1. Na<sub>4</sub>NiPtSe<sub>4</sub> (Cm, no. 8): LC-ωPBE (remark: doubtful: it includes the strain energy of another functional's geometry) mixing energy relative to Na<sub>2</sub>PtSe<sub>2</sub> and Na<sub>2</sub>NiSe<sub>2</sub> in the Cmc21 structure 11.00 meV/atom